HSE06 predicts that cubic ordered Rb₀.₅K₀.₅Au (Fm-3m) has a calculated E_gap of 0.00 eV.
DD-r²SCANH gives cristobalite-type boron phosphate (I-4) a calculated E_gap of 12.11 eV.
HSE06 gives tetragonal Rb₂UZrO₆ (P4mm) a calculated E_gap of 3.58 eV.
HSE06 predicts that Na2TiO3 (P21/c) has a calculated E_gap of 5.40 eV.
r²SCAN gives tetragonal Ca₂Sb (I4/mmm) a calculated E_gap of 0.10 eV.
HSE06 predicts that CsKHfO3 (I4mm) has a calculated E_gap of 3.91 eV.
HSE06 with spin-orbit coupling gives orthorhombic Pd₂Se₂S (Cmc2₁) a calculated E_gap of 0.86 eV.
vdW-DF-cx predicts that orthorhombic silicon monoselenide (SiSe) (Pnma) has a calculated E_gap of 0.00 eV.
HSE06 gives monoclinic In₄GeSiS₄ (P2₁/m) a calculated E_gap of 1.57 eV.
HSE06 predicts that orthorhombic MnSiP (Aea2) has a calculated E_gap of 1.01 eV.
HSE06 gives Sr3UO6 (P21/c) a calculated E_gap of 4.13 eV.
HSE06 gives monoclinic RbKSiS₃ (C2/m) a calculated E_gap of 3.85 eV.
HSE06 gives Zn3Ge2Te5 (P3m1) a calculated E_gap of 1.56 eV.
r²SCAN gives Hg4In7 (P4/mmm) a calculated E_gap of 0.00 eV.
HSE06 gives orthorhombic lithium tetrafluoroaluminate (LiAlF₄) (Cmc2₁) a calculated E_gap of 9.66 eV.
HSE06 predicts that hexagonal ZnWN₂ (P6₃/mmc) has a calculated E_gap of 1.14 eV.